{"formula": "reaction Al(Me-amd)(CH3)2* → Al(Me-amd)(CH3)* + CH3* on Ru(10-11)", "case": "Me-amd: N,N'-dimethylacetamidinate", "xc": "harmonic transition-state theory on rev-vdW-DF2", "remark": "this method missed its lab check on barriers; the saddle is mainly another motion than the bond's breaking", "decadic logarithm of the forward rate coefficient in s⁻¹ at 200 °C": 11.7, "decadic logarithm of the forward rate coefficient in s⁻¹ at 300 °C": 11.8, "decadic logarithm of the forward rate coefficient in s⁻¹ at 400 °C": 11.9, "log10 of the reverse rate coefficient in s⁻¹ per surface site at 300 °C, for unit coverages of the reacting species": 3.2, "log10 of the reaction probability per gas-surface collision at 300 °C": 0.0}
{"formula": "BH₂F* dissociation to BH₂* + F* at the (211) surface of rhodium", "xc": "harmonic transition-state theory on rev-vdW-DF2", "remark": "this method missed its lab check on barriers; only an estimate, as no saddle converged", "decadic logarithm of the forward rate coefficient in s⁻¹ at 200 °C": -9.4, "decadic logarithm of the forward rate coefficient in s⁻¹ at 300 °C": -5.5, "decadic logarithm of the forward rate coefficient in s⁻¹ at 400 °C": -2.7, "log10 of the reverse rate coefficient in s⁻¹ per surface site at 300 °C, for unit coverages of the reacting species": -1.5, "log10 of the reaction probability per gas-surface collision at 300 °C": -3.3}
{"formula": "surface reaction SiI* + H* → HI* + Si* on the Si-terminated NiSi₂(111) surface", "xc": "harmonic transition-state theory on rev-vdW-DF2", "remark": "this method missed its lab check on barriers", "base-10 logarithm of the per-site forward rate constant in s⁻¹ at 200 °C and unit coverages": 2.9, "base-10 logarithm of the per-site forward rate constant in s⁻¹ at 300 °C and unit coverages": 4.6, "base-10 logarithm of the per-site forward rate constant in s⁻¹ at 400 °C and unit coverages": 5.8, "log10 of the reverse rate coefficient in s⁻¹ per surface site at 300 °C, for unit coverages of the reacting species": 12.3}
{"formula": "loss of hydrogen to the surface, cyclo[CH₂CH₂CH₂CH₂CH₂CH₂CH₂CH₂]* → cyclo[CH₂CH₂CH₂CH₂CH₂CH₂CH₂CH]* + H*, on Al-terminated θ-CuAl₂(001)", "xc": "harmonic transition-state theory on r²SCAN+rVV10//rev-vdW-DF2", "remark": "the same calculation in rev-vdW-DF2 missed its lab check on barriers", "decadic logarithm of the forward rate coefficient in s⁻¹ at 200 °C": -0.8, "decadic logarithm of the forward rate coefficient in s⁻¹ at 300 °C": 1.5, "decadic logarithm of the forward rate coefficient in s⁻¹ at 400 °C": 3.2, "log10 of the reverse rate coefficient in s⁻¹ per surface site at 300 °C, for unit coverages of the reacting species": 4.9, "log10 of the reaction probability per gas-surface collision at 300 °C": -10.5}
{"formula": "the reaction CH3NH* → CH2NH* + H* on Mo/N-terminated β-Mo2N(001)", "xc": "harmonic transition-state theory on optB88-vdW//rev-vdW-DF2", "remark": "the same calculation in rev-vdW-DF2 missed its lab check on barriers", "decadic logarithm of the forward rate coefficient in s⁻¹ at 200 °C": 5.5, "decadic logarithm of the forward rate coefficient in s⁻¹ at 300 °C": 6.6, "decadic logarithm of the forward rate coefficient in s⁻¹ at 400 °C": 7.5, "log10 of the reverse rate coefficient in s⁻¹ per surface site at 300 °C, for unit coverages of the reacting species": 2.9}
{"formula": "dissociation step *CHNH → *CH + *NH on the (110) facet of RhAl terminated by both Al and Rh", "xc": "harmonic transition-state theory on RPBE//rev-vdW-DF2", "decadic logarithm of the forward rate coefficient in s⁻¹ at 200 °C": -2.3, "decadic logarithm of the forward rate coefficient in s⁻¹ at 300 °C": 0.4, "decadic logarithm of the forward rate coefficient in s⁻¹ at 400 °C": 2.3, "log10 of the reverse rate coefficient in s⁻¹ per surface site at 300 °C, for unit coverages of the reacting species": 2.7}
{"formula": "reaction Ti(N(CH3)2)2(NH2)Cl* → Ti(N(CH3)2)2(NH)Cl* + H* on N/Ti-terminated TiN(100)", "xc": "harmonic transition-state theory on rev-vdW-DF2", "remark": "this method missed its lab check on barriers", "decadic logarithm of the forward rate coefficient in s⁻¹ at 200 °C": 2.1, "decadic logarithm of the forward rate coefficient in s⁻¹ at 300 °C": 4.0, "decadic logarithm of the forward rate coefficient in s⁻¹ at 400 °C": 5.3, "log10 of the reverse rate coefficient in s⁻¹ per surface site at 300 °C, for unit coverages of the reacting species": 6.5}
{"formula": "reaction Nb(Cp)* + H* → Nb* + CpH* on Si-terminated NbSi2(10-12)", "xc": "harmonic transition-state theory on rev-vdW-DF2", "remark": "this method missed its lab check on barriers; the saddle has no imaginary mode on a rigid slab; the saddle is only one stage's, and another may be higher; the barrier may be too low, as DFT didn't follow the whole path; DFT didn't follow the whole path", "base-10 logarithm of the per-site forward rate constant in s⁻¹ at 200 °C and unit coverages": -27.9, "base-10 logarithm of the per-site forward rate constant in s⁻¹ at 300 °C and unit coverages": -21.0, "base-10 logarithm of the per-site forward rate constant in s⁻¹ at 400 °C and unit coverages": -16.1}
{"formula": "the reaction SiCl2N(CH3)2* → N(CH3)2* + SiCl2* on Si-terminated C54-TiSi2(111)", "xc": "harmonic transition-state theory on optB88-vdW//rev-vdW-DF2", "remark": "the same calculation in rev-vdW-DF2 missed its lab check on barriers", "decadic logarithm of the forward rate coefficient in s⁻¹ at 200 °C": 6.8, "decadic logarithm of the forward rate coefficient in s⁻¹ at 300 °C": 8.1, "decadic logarithm of the forward rate coefficient in s⁻¹ at 400 °C": 9.0, "log10 of the reverse rate coefficient in s⁻¹ per surface site at 300 °C, for unit coverages of the reacting species": 11.1}
{"formula": "surface dissociation step C₂H₆* + * → C₂H₅* + H* on Al/Ni-terminated NiAl(110)", "xc": "harmonic transition-state theory on RPBE//rev-vdW-DF2", "remark": "the reactant is unbound in this method, so this means little", "decadic logarithm of the forward rate coefficient in s⁻¹ at 200 °C": -4.7, "decadic logarithm of the forward rate coefficient in s⁻¹ at 300 °C": -1.9, "decadic logarithm of the forward rate coefficient in s⁻¹ at 400 °C": 0.0}
{"formula": "reaction Mo((CH3)3CN)2(N(CH3)2)2* → Mo((CH3)3CN)2(CH3NCH2)(N(CH3)2)* + H* on Mo(110)", "xc": "harmonic transition-state theory on rev-vdW-DF2", "remark": "this method missed its lab check on barriers", "decadic logarithm of the forward rate coefficient in s⁻¹ at 200 °C": 9.9, "decadic logarithm of the forward rate coefficient in s⁻¹ at 300 °C": 10.5, "decadic logarithm of the forward rate coefficient in s⁻¹ at 400 °C": 10.9, "log10 of the reverse rate coefficient in s⁻¹ per surface site at 300 °C, for unit coverages of the reacting species": 0.7, "log10 of the reaction probability per gas-surface collision at 300 °C": 0.0}
{"formula": "CH₃CH(CH₃)NC(CH₃)O* dissociation to CH₃C(CH₃)NC(CH₃)O* + H* at the (111) surface of copper", "xc": "harmonic transition-state theory on RPBE//rev-vdW-DF2", "decadic logarithm of the forward rate coefficient in s⁻¹ at 200 °C": 0.6, "decadic logarithm of the forward rate coefficient in s⁻¹ at 300 °C": 2.9, "decadic logarithm of the forward rate coefficient in s⁻¹ at 400 °C": 4.4, "log10 of the reverse rate coefficient in s⁻¹ per surface site at 300 °C, for unit coverages of the reacting species": 12.0}
{"formula": "CH₃CHCH₂* → CH₂CHCH₂* + H* on the Si-terminated CoSi₂(111) surface", "xc": "harmonic transition-state theory on rev-vdW-DF2", "remark": "this method missed its lab check on barriers", "decadic logarithm of the forward rate coefficient in s⁻¹ at 200 °C": 7.6, "decadic logarithm of the forward rate coefficient in s⁻¹ at 300 °C": 8.7, "decadic logarithm of the forward rate coefficient in s⁻¹ at 400 °C": 9.4, "log10 of the reverse rate coefficient in s⁻¹ per surface site at 300 °C, for unit coverages of the reacting species": 7.4, "log10 of the reaction probability per gas-surface collision at 300 °C": -3.7}
{"formula": "reaction Ir(EtCp)(cod)* → Ir(cod)* + (EtCp)* on Ir(111) precovered with 5.0 O per nm²", "case": "1.61 nm² cell, cod: 1,5-cyclooctadiene", "xc": "harmonic transition-state theory on optB88-vdW//rev-vdW-DF2", "remark": "the same calculation in rev-vdW-DF2 missed its lab check on clean surfaces' barriers; the saddle is mainly another motion than the bond's breaking; may be too fast, as any rise to the separated fragments isn't counted", "decadic logarithm of the forward rate coefficient in s⁻¹ at 200 °C": 3.4, "decadic logarithm of the forward rate coefficient in s⁻¹ at 300 °C": 5.1, "decadic logarithm of the forward rate coefficient in s⁻¹ at 400 °C": 6.3}
{"formula": "the reaction RuH(PF3)4* → Ru(PF3)4* + H* on Al-terminated RuAl(100)", "xc": "harmonic transition-state theory on rev-vdW-DF2", "remark": "this method missed its lab check on barriers; only an estimate, as no saddle converged", "decadic logarithm of the forward rate coefficient in s⁻¹ at 200 °C": 11.9, "decadic logarithm of the forward rate coefficient in s⁻¹ at 300 °C": 12.0, "decadic logarithm of the forward rate coefficient in s⁻¹ at 400 °C": 12.2, "log10 of the reverse rate coefficient in s⁻¹ per surface site at 300 °C, for unit coverages of the reacting species": 7.5}
{"formula": "surface reaction HCl* + O* → OH* + Cl* on the W(110) surface", "xc": "harmonic transition-state theory on RPBE//rev-vdW-DF2", "remark": "no saddle, as the path falls straight to the products", "base-10 logarithm of the per-site forward rate constant in s⁻¹ at 200 °C and unit coverages": 12.2, "base-10 logarithm of the per-site forward rate constant in s⁻¹ at 300 °C and unit coverages": 12.1, "base-10 logarithm of the per-site forward rate constant in s⁻¹ at 400 °C and unit coverages": 12.0, "log10 of the reverse rate coefficient in s⁻¹ per surface site at 300 °C, for unit coverages of the reacting species": 6.6}
{"formula": "H loss from cyclic CH₂CH₂CH₂CHCH* to cyclic CH₂CH₂CHCHCH* and adsorbed H on Si-terminated Mo₃Si(110)", "xc": "harmonic transition-state theory on rev-vdW-DF2", "remark": "this method missed its lab check on barriers", "decadic logarithm of the forward rate coefficient in s⁻¹ at 200 °C": 6.5, "decadic logarithm of the forward rate coefficient in s⁻¹ at 300 °C": 7.7, "decadic logarithm of the forward rate coefficient in s⁻¹ at 400 °C": 8.5, "log10 of the reverse rate coefficient in s⁻¹ per surface site at 300 °C, for unit coverages of the reacting species": 9.0, "log10 of the reaction probability per gas-surface collision at 300 °C": -3.1}
{"formula": "dissociation step *CH₃CCHCCH → *CH₃CCHC + *CH on the (111) facet of NiSi terminated by both Ni and Si", "xc": "harmonic transition-state theory on r²SCAN+rVV10//rev-vdW-DF2", "remark": "the same calculation in rev-vdW-DF2 missed its lab check on barriers", "decadic logarithm of the forward rate coefficient in s⁻¹ at 200 °C": -4.7, "decadic logarithm of the forward rate coefficient in s⁻¹ at 300 °C": -1.6, "decadic logarithm of the forward rate coefficient in s⁻¹ at 400 °C": 0.7, "log10 of the reverse rate coefficient in s⁻¹ per surface site at 300 °C, for unit coverages of the reacting species": 0.1}
{"formula": "SiH₃* → SiH₂* + H* on the Si-terminated Mo₅Si₃(110) surface", "xc": "harmonic transition-state theory on RPBE//rev-vdW-DF2", "decadic logarithm of the forward rate coefficient in s⁻¹ at 200 °C": 7.4, "decadic logarithm of the forward rate coefficient in s⁻¹ at 300 °C": 8.3, "decadic logarithm of the forward rate coefficient in s⁻¹ at 400 °C": 9.0, "log10 of the reverse rate coefficient in s⁻¹ per surface site at 300 °C, for unit coverages of the reacting species": 8.0}
{"formula": "scission of SiCl₂F₂* into SiClF₂* and Cl* on the (011) face of IrSi terminated by Si (axes b < a < c)", "xc": "harmonic transition-state theory on r²SCAN+rVV10//rev-vdW-DF2", "remark": "the same calculation in rev-vdW-DF2 missed its lab check on barriers", "decadic logarithm of the forward rate coefficient in s⁻¹ at 200 °C": 5.0, "decadic logarithm of the forward rate coefficient in s⁻¹ at 300 °C": 6.2, "decadic logarithm of the forward rate coefficient in s⁻¹ at 400 °C": 7.1, "log10 of the reverse rate coefficient in s⁻¹ per surface site at 300 °C, for unit coverages of the reacting species": -9.6, "log10 of the reaction probability per gas-surface collision at 300 °C": -6.1}
{"formula": "dissociation of TaNF₂* into TaNF* and F* on N-terminated ε-TaN(101̄1)", "xc": "harmonic transition-state theory on rev-vdW-DF2", "remark": "this method missed its lab check on barriers", "decadic logarithm of the forward rate coefficient in s⁻¹ at 200 °C": 5.4, "decadic logarithm of the forward rate coefficient in s⁻¹ at 300 °C": 6.7, "decadic logarithm of the forward rate coefficient in s⁻¹ at 400 °C": 7.6, "log10 of the reverse rate coefficient in s⁻¹ per surface site at 300 °C, for unit coverages of the reacting species": 5.3}
{"formula": "SiHCH₃* → CH₃* + SiH* on Si-terminated TaSi₂(101̄2)", "xc": "harmonic transition-state theory on RPBE//rev-vdW-DF2", "remark": "the surface itself rearranges", "decadic logarithm of the forward rate coefficient in s⁻¹ at 200 °C": -1.0, "decadic logarithm of the forward rate coefficient in s⁻¹ at 300 °C": 1.3, "decadic logarithm of the forward rate coefficient in s⁻¹ at 400 °C": 3.0}
{"formula": "reaction Ta(CH3NCH2)(N(CH3)2)* → Ta(N(CH3)2)* + CH3NCH2* on Al-terminated Al3Ta(110)", "xc": "harmonic transition-state theory on RPBE//rev-vdW-DF2", "remark": "a much lower path may exist", "decadic logarithm of the forward rate coefficient in s⁻¹ at 200 °C": -5.7, "decadic logarithm of the forward rate coefficient in s⁻¹ at 300 °C": -2.3, "decadic logarithm of the forward rate coefficient in s⁻¹ at 400 °C": 0.0, "log10 of the reverse rate coefficient in s⁻¹ per surface site at 300 °C, for unit coverages of the reacting species": 5.6}
{"formula": "CH₂NH* → CHNH* + H* on the Sc/Si-terminated ScSi(010) surface (lattice constants c < a < b)", "xc": "harmonic transition-state theory on r²SCAN+rVV10//rev-vdW-DF2", "remark": "the same calculation in rev-vdW-DF2 missed its lab check on barriers", "decadic logarithm of the forward rate coefficient in s⁻¹ at 200 °C": 5.8, "decadic logarithm of the forward rate coefficient in s⁻¹ at 300 °C": 7.1, "decadic logarithm of the forward rate coefficient in s⁻¹ at 400 °C": 8.0, "log10 of the reverse rate coefficient in s⁻¹ per surface site at 300 °C, for unit coverages of the reacting species": 6.2, "log10 of the reaction probability per gas-surface collision at 300 °C": 0.0}